1. SrBiO3 (P21/c), +1.5% biaxial strain in the (001) plane: r²SCAN (remark: doubtful) hole eff. mass (directional harmonic avg.) 0.911 m₀
2. MgLaYO4 (I4mm), at 4 GPa: r²SCAN (remark: doubtful) hole eff. mass (directional harmonic avg.) 1.718 m₀
3. bismuth selenoiodide (Pnma, orthorhombic): GGA-PBE (remark: doubtful) hole eff. mass (directional harmonic avg.) 0.620 m₀
4. GaAlAs2 (P3m1), +3% biaxial strain in the (0001) plane: GGA-PBEsol hole eff. mass (directional harmonic avg.) 0.128 m₀, elastic strain energy 19.71 meV/atom, mean in-plane normal stress in the tension-positive convention 4.383 GPa
5. Al3B5N8 (Cm, monoclinic), -1% [100] uniaxial strain: PBEsol+D3(BJ) hole eff. mass (directional harmonic avg.) 0.721 m₀
6. Al2PAs (R3m), on the lattice of Ga2PAs: PBE+SOC hole eff. mass (directional harmonic avg.) 0.302 m₀
7. ordered GaTe0.5Se0.5 (P3m1, trigonal): rev-vdW-DF2 (remark: doubtful: the gap is so narrow that the bands may be inverted) hole eff. mass (directional harmonic avg.) 0.095 m₀
8. ordered Ta1.5Nb0.5O5 (Pmm2, orthorhombic), biaxial ε∥ = +1.5%, (001) plane: GGA-PBE hole eff. mass (directional harmonic avg.) 1.914 m₀, elastic strain energy 5.977 meV/atom, mean in-plane normal stress in the tension-positive convention 5.330 GPa
9. antifluorite potassium selenide: DFT-LDA (remark: doubtful) hole eff. mass (directional harmonic avg.) 2.533 m₀
10. Ge4SSe3 (Pm): GLLB-SC hole eff. mass (directional harmonic avg.) 0.642 m₀
11. InAlO3 (R3c, rhombohedral), biaxial ε∥ = -0.5%, (11-20) plane: GGA-PBEsol hole eff. mass (directional harmonic avg.) 2.738 m₀, elastic strain energy 0.626 meV/atom, mean in-plane normal stress in the tension-positive convention -1.635 GPa
12. Ag5PS4Cl2 (Amm2, orthorhombic): GGA-PBE hole eff. mass (directional harmonic avg.) 1.387 m₀